PBEsol+U+V (U and V by linear response) run on V3O4 [I41md], element: V finished: highest PBEsol+U+V on-site magnetic moment = 1.89 μB